ScCd₂BiO₆ (R3, no. 146) / mBEEF / electron effective mass: 0.30 m0
ZrZn2Sb (I-4m2) / DFT (LDA) / density of states within about 0.2 eV of the Fermi energy: 0.390 states/eV per atom / mean Fermi speed: 4.994 10⁵ m/s